Crystal, Space group, Theory, Result
Fe3V2SbO12, Cc, r2SCAN+U, largest atomic moment 3.98 μB; magnetisation 0.00 T; lead of parallel spins over the best other order -94 meV per magnetic atom
Li-Ti-In compound LiTi2In, I4/mmm, DFT (r2SCAN), largest atomic moment 0.99 μB; magnetisation 0.00 T; size of the spin polarisation at Fermi level 0.0 %; lead of parallel spins over the best other order -0.6 meV per magnetic atom